Simulation summary

surface-fluorinated (-111)-oriented monoclinic HfO2 (fluorine areal density 18.3 nm⁻²), surface F atom (bonded to Hf, and to Al of the adsorbate; 0.1 Å above the adsorbate-free surface's top heavy atom) beside intact adsorbed AlEt3, adsorption density 0.76 nm⁻² / HSE06 ΔSCF on r2SCAN+rVV10 geometries (remark: its lab check passed, but had no case like this; the surface is metastable, as it has a lower form; partly dissociated, with a bond stretched by over 18%; a bond of the surface opens) / F 1s binding energy (referenced to the vacuum level of the adsorbate-free surface, calibrated to one measured line) 693.09 eV